[harmonic transition-state theory on r2SCAN+rVV10//rev-vdW-DF2] reaction Co(acac)3* → Co(acac)2* + acac* on Si-terminated CoSi2(111) precovered with 2.0 acac per nm², 1.49 nm² cell, acac: acetylacetonate (remark: the same calculation in rev-vdW-DF2 missed its lab check on clean surfaces' barriers; the surface itself rearranges; a lower path may have been missed; DFT didn't follow the whole path; may be too fast, as any rise to the separated fragments isn't counted): log10 of the forward rate constant in s⁻¹ (200 °C) = -5.8, log10 of the forward rate constant in s⁻¹ (300 °C) = -3.0, log10 of the forward rate constant in s⁻¹ (400 °C) = -1.1, log10 of the reaction probability per collision from the gas (300 °C, if the layer doesn't block it) = -13.8
[optB88-vdW//rev-vdW-DF2] O3(ads) → O2(ads) + O(ads) on Ir(211) at a CH2CHCH2 precoverage of 1.8 nm⁻², 1.09 nm² cell (remark: the same calculation in rev-vdW-DF2 missed its lab check on clean surfaces' barriers; no saddle, as the path falls straight to the products; the top lies below the separated reactants or products): energy of the proposed path's top above the separately adsorbed products = 2.86 eV, energy of the proposed path's top relative to the gas-phase reactant = -3.70 eV
[DFT (LDA)] Sr-doped polar orthorhombic Hf0.5Zr0.5O2 (Pca2₁) with Sr on 6.25% of cation sites and charge-compensating vacancies on 3.12% of O sites, clamped to the polar phase's (111) plane at 0% biaxial strain, in its own lowest orientation, one quasi-random Hf15Zr15Sr2O62 cell (remark: not checked against measurements): computed band gap (counting any defect levels) = 3.52 eV
[HSEsol] bixbyite yttrium oxide, Ca_Y–F_O, in its lowest form at each charge (remark: the supercell may bias an open shell's anisotropy; not checked against measurements): lowest principal value of the elastic dipole (positive if it expands the crystal) (charge -1, Fermi level at the valence band top) = 3.2 eV, middle principal value of the elastic dipole (positive if it expands the crystal) (charge -1, Fermi level at the valence band top) = 5.1 eV, highest principal value of the elastic dipole (positive if it expands the crystal) (charge -1, Fermi level at the valence band top) = 5.8 eV
[HSE06 on r2SCAN geometries] a-InGaO (In:Ga = 1:2), Ga atom (bonded to 5 O; 3.34 Å from the defect) at an O vacancy holding one H (charge -1; as H on metal; the missing O was bonded to 2 In and 1 Ga; nearest metals Ga at 1.6 Å, In at 2.4 Å, In at 2.5 Å, Ga at 3.2 Å and Ga at 3.4 Å) (remark: such values missed their lab check; a learned potential made the glass; metals trap two of the electrons, and in HSE06 such forms are almost never as stable as charge +1; includes a lasting rearrangement of the glass): quadrupole coupling C_Q of ⁷¹Ga = 20.7 MHz
[DFT (r2SCAN)] anatase TiO2 (space group I41/amd), Cr on Ti's site, net spin 1 μB at charge +3 and 2 μB at charge +2 (remark: the same atoms are lower as another defect; the spin is unsure; a lower electronic state was found; the carrier changes its orbital on the way; the host also self-traps holes; such barriers missed their lab check, and real ones can be far lower): classical capture barrier from the configuration-coordinate curves (hole capture at charge +2) = 0.03 eV, Marcus capture barrier (hole capture at charge +2) = 0.04 eV
[TASK] interstitial Si near the interface of Si4O5N2 on Si(001), 1.6 Å into the Si from interface 1, bonded to 5 Si at charge +2, bonded to 4 Si at charge -1 (remark: one site in one model; shallow levels aren't counted; the defect moves or rebonds away from this site): stable charge with the Fermi level at the VBM of Si = 1 e, stable charge with the Fermi level at the CBM of Si = 0.00 e
[DFT (LDA)] wurtzite ZnO doped with Ga (12.5% of cation sites), charge-compensated by cation vacancies (6.25% of cation sites), stress-free, one quasi-random Zn39Ga6O48 cell, lowest unconstrained path found for polarization reversal in 48 formula units (remark: not checked against measurements): switching barrier = 52.5 meV per formula unit
[r2SCAN + T-matrix and Boltzmann transport] 4H-SiC (space group P63mc), Er on Si's site, 4H polytype, quasi-cubic (k) Si site, charge +1, 2 unpaired electrons, no free-carrier scattering, averaged over directions (remark: this method missed its lab check on dopants that give free carriers; the defect's scattering is probably a little low; leaves out scattering by the defect's spin or reorientation; rough, as its electronic state depends on the k-points; sensitive to a small gap between the defect's levels): lattice thermal conductivity at 300 K (1e17 defects/cm³) = 424 W/(m K), lattice thermal conductivity at 300 K (1e18 defects/cm³) = 395 W/(m K), lattice thermal conductivity at 300 K (1e19 defects/cm³) = 294 W/(m K), lattice thermal conductivity at 300 K (1e20 defects/cm³) = 122 W/(m K)
[HSE06 ΔSCF] a-SiO2 on a-InGaZnO4, In atom (bonded to 5 O at 1.98 to 2.42 Å; 4.8 Å from the defect's centre; 0.6 Å into the amorphous SiO2 from the interface) at an O vacancy with added S (charge +6; 2.8 Å into the amorphous InGaZnO4 from the interface) in a stack (remark: atoms' shifts narrowly missed their lab check; one small model of the interface; includes a wider rearrangement of the stack; an unsure alignment; atoms move off their sites; the passivant doesn't stay bonded at the defect): core-level In 3d binding-energy shift (relative to the same atom without the defect) = 1.31 eV
[r2SCAN+rVV10//rev-vdW-DF2] H2O adsorbed on Ru(0001) precovered with 3.1 Me-amd per nm², 1.59 nm² cell, Me-amd: N,N'-dimethylacetamidinate (remark: the same calculation in rev-vdW-DF2 missed its lab check on clean surfaces): adsorption energy (negative if bound) = -0.56 eV
[r2SCAN+rVV10//rev-vdW-DF2] WF6* on Si-terminated tetragonal WSi2(112) precovered with 14.5 Si*/nm², 1.24 nm² cell (remark: the same calculation in rev-vdW-DF2 missed its lab check on clean surfaces; an adsorbed state may be short-lived; the search may have missed a lower arrangement of the layer; it binds differently on the clean surface): change in adsorption energy from the clean surface (positive if weaker) = 1.00 eV
[DD-PBE0 on HSE06 geometries] beta-silicon nitride (space group P6_3/m, no. 176), point defect Cd_Si, charge -1, spin 1/2, about Cs symmetry, nucleus: N with 3 Si at 1.72 to 1.74 Å, 2.73 Å from the atom with the most spin, mean of 2 alike: isotropic ¹⁴N hyperfine coupling a = 1.59 MHz, axial ¹⁴N hyperfine coupling b (A∥ = a + 2b) = 1.54 MHz, quadrupole coupling eQVzz/h of ¹⁴N = -2.31 MHz, net spin on the atom (in its Voronoi cell) = 0.023 electrons
[DFT (r2SCAN)] GaN (gallium nitride), P_N–F_i, charge -1, Cs symmetry, atom: the defect's F, with 3 Ga, 3 N and 1 P as neighbours (remark: the structure may be metastable in r2SCAN): on-site force constant (stiffest axis, with all other atoms held) = 17.0 eV/Å², on-site force constant (middle axis, with all other atoms held) = 15.0 eV/Å², on-site force constant (softest axis, with all other atoms held) = 10.1 eV/Å²
[transition-state theory on HSE06//r2SCAN+rVV10 with r2SCAN+rVV10's prefactor] a single Ni adatom on monolayer MoS2 under 3% of biaxial tension (remark: the same calculation in r2SCAN+rVV10 missed its lab check on barriers): rate per path of hopping in the easiest direction (25 °C) = 8.3 s⁻¹, rate per path of hopping in the easiest direction (100 °C) = 1900 s⁻¹, rate per path of hopping in the easiest direction (250 °C) = 940000 s⁻¹, rate per path of hopping in the easiest direction (400 °C) = 2.9e+07 s⁻¹
[RPBE at r2SCAN's lattice] GaAs (gallium arsenide), N_As–V_As, charge +3, Cs symmetry, local vibrational mode: the highest of 3, mainly a stretch of Ga-N: harmonic wavenumber (64-site cell, one k-point) = 526 cm-1
[ωB97M-V/SMD//B3LYP-D4 with no outer waters] aqueous conversion of [Cu(NH3)5(H2O)]³⁺ (octahedral, triplet) to [Cu(NH3)5]³⁺ (square pyramidal, singlet), balanced by liquid water (remark: not checked against measurements): standard Gibbs energy change at 25 °C = 11.4 kJ/mol
[ωB97X-D3(BJ)] intermediate in the insertion reaction RuCl2(CO)3 + SiCl2 → Ru(SiCl3)Cl(CO)3 in the gas phase, singlet, with both the old and the new bonds: entropy at 298 K and 1 bar relative to the separated reactants = -183.9 J/(mol K), total Hirshfeld charge on the first reactant's atoms = -0.04 e
[RPBE + harmonic transition-state theory on rescaled r2SCAN geometries and vibrations] hexagonal Ti (titanium) (space group P6_3/mmc, no. 194), sulfur hopping between interstitial positions, in the fastest direction, within the (001) plane, under 1 bar of S2, as if the solution stayed dilute and no compound formed (remark: not checked against measurements; beyond the dilute limit, so only a formal value): log10 of the permeability in atoms/(m s) (100 °C) = 30.5, log10 of the permeability in atoms/(m s) (400 °C) = 24.8, log10 of the permeability in atoms/(m s) (800 °C) = 22.2
[DFT (r2SCAN)] O vacancy near the interface of Hf0.5Zr0.5O2/SiO2 on Si(001), 1.3 Å into the amorphous SiO2 from interface 4, the lower (001) face of Si against SiO2, at a site bonded to 2 Si (remark: one site in one model; one charge is only metastable; the same calculation in HSE06 missed its lab check): transition level above valence band of Si (+2/+1) = -0.06 eV, transition level above valence band of Si (+2/0) = -0.66 eV, transition level above valence band of Si (+1/0) = -1.26 eV
[hybrid DFT (HSE06)] AlN (aluminum nitride), Be_Al–C_N, charge -1, spin 1/2, about C3v symmetry, nucleus: Be with 3 N at 1.77 Å, part of the defect, 2.2 Å from the atom with the most spin: isotropic ⁹Be hyperfine coupling a = -2.27 MHz, axial ⁹Be hyperfine coupling b (A∥ = a + 2b) = -2.24 MHz, quadrupole coupling eQVzz/h of ⁹Be = 1.35 MHz, field-gradient asymmetry η = 0.00, net spin on the atom (in its Voronoi cell) = 0.094 electrons, net s spin on the atom (in its PAW sphere) = 0.002 electrons
[DFT-PBEsol] W(110)-(2×1)-O surface, 0.5 ML O in threefold hollows, band of the umbrella of CH3 bonded to N (mixed with the antisymmetric deformation of CH3 bonded to N; 2 modes per cell) at the reacting site after the step SiMe3(NMe2) → SiMe3* + NMe2*, 1.1 nm² cell (remark: such values missed their lab check in r2SCAN+rVV10; the product may have lower forms): harmonic wavenumber (intensity-weighted mean) = 1325 cm-1
[ωB97M-V//ωB97X-D3(BJ)] gas-phase dissociation AsH(NEtMe)2⁻ → As(NEtMe)2 + H⁻ (remark: not checked against measurements; the ion is at best metastable): dissociation energy at 0 K = 1.55 eV
[rev-vdW-DF2] Rh(hfac)(CO)2 adsorbed on Rh(211) precovered with 5.6 NH per nm², 1.78 nm² cell, hfac: hexafluoroacetylacetonate (remark: this method missed its lab check on clean surfaces; it binds differently on the clean surface): change in adsorption energy from the clean surface (positive if weaker) = 1.30 eV
[DFT (r2SCAN)] crystalline GaP (F-43m) containing 6.25 Te_P impurities per hundred P sites (1.5×10²¹ cm⁻³), periodic array of neutral dopants, at the undoped r2SCAN lattice (remark: not checked against measurements): change from spin-orbit coupling in the Fermi level's depth in the band (undoped host with as many electrons in rigid bands) = 0.000 eV
[r2SCAN + T-matrix and Boltzmann transport] Si (silicon), point defect Rh_Si, charge -1, no free-carrier scattering (remark: this method missed its lab check on dopants that give free carriers; rough, as its electronic state depends on the k-points; its structure depends on the supercell's size): lattice thermal conductivity at 300 K (1e17 defects/cm³) = 162 W/(m K), lattice thermal conductivity at 300 K (1e18 defects/cm³) = 148 W/(m K), lattice thermal conductivity at 300 K (1e19 defects/cm³) = 106 W/(m K), lattice thermal conductivity at 300 K (1e20 defects/cm³) = 46.4 W/(m K)
[HSE06 ΔSCF on r2SCAN+rVV10 geometries] hydroxylated hexagonal La2O3(0001), with 10.0 OH per nm², C atom (in C3H7AlO; bonded to H, O and 2 C) of the adsorbed product of the step O-H* + O-AlMe(OiPr)* → (O)2Al(OiPr)* + CH4 (earlier: AlMe2(OiPr) monomer binds at O-H and loses Me as CH4), coverage 0.83 per nm² (remark: not checked against measurements; one of several forms of this termination; the surface is metastable, as it has a lower form; the product may have lower forms; a little less sure, as it converged slowly): core-level C 1s binding-energy shift (relative to C bonded to H, O and 2 C in gaseous AlMe2(OiPr)) = -1.32 eV
[DFT (r2SCAN)] ZnO (P63mc) with Nb on 1.39% of the Zn sites (5.9×10²⁰ cm⁻³), periodic array of neutral dopants, at the undoped r2SCAN lattice, site symmetry m (remark: not checked against measurements; another form is close in energy, and other methods may prefer it): mean nearest-neighbor distance of Nb = 1.963 Å, shortest nearest-neighbor distance of Nb = 1.918 Å, longest nearest-neighbor distance of Nb = 2.026 Å, displacement of Nb from the lattice site = 0.31 Å, magnetic moment per dopant = 1.02 μB, mean nearest-neighbor distance of the replaced atom in the undoped host = 1.973 Å
[B3LYP-D4/C-PCM] joint attack of HF and H3O⁺ on SiF3-OGa(OH)2(H2O) (a cluster representing gallium silicate) that breaks the Si–O bond in water, 3 further explicit waters, etchant at 1 mol/L, its parts already together, associative path (remark: this method missed its lab check; the metal has fewer neighbors than in many solids, so may react far more easily than its film; the metal may hold too few waters; forms with a further bridge, which can be much lower, were left out): Gibbs energy rise at 25 °C (between the two points that set ωB97M-V's barrier) = 39.9 kJ/mol
[r2SCAN ΔSCF on r2SCAN+rVV10 geometries] α-cristobalite SiO2(101) with 4.9 single silanols per nm², O atom (in C4H10AlO3; bonded to 2 O) of the adsorbed product of the step O-AlEt2* + O3 → O-AlEt(CH2CH2-OOOH)* (earlier: AlEt3 monomer binds at O-H and loses Et as C2H6), coverage 0.61 per nm² (remark: not checked against measurements; the product may have lower forms; less sure, as electrons probably drifted into a level that the hole pulls down): core-level O 1s binding-energy shift (relative to O bonded to 2 O in gaseous O3) = -7.32 eV, final-state (screening) part of the O 1s shift (relative to O bonded to 2 O in gaseous O3) = -2.31 eV
[hybrid DFT (HSE06)] cristobalite-like germanium diselenide (space group I-42d, no. 122), point defect C_Se (remark: a charge may not be stable; the host's gap may be too narrow): transition level above valence band (+2/+1) = 0.09 eV, transition level below conduction band (+2/+1) = 2.36 eV
[LDA on r2SCAN+rVV10 geometries] a shorted capacitor of tetragonal (P4mm) BaTiO3 (001) between Ru(0001) electrodes, 11 cation planes thick, ending in BaO, hcp Ru strained to fit the film, single domain (remark: the same calculation in r2SCAN+rVV10 missed its lab check; an interface reacted; includes any change in the interface's bonding): change in the electron barrier on polarization switching (pointing away from the electrode minus toward it) = -0.11 eV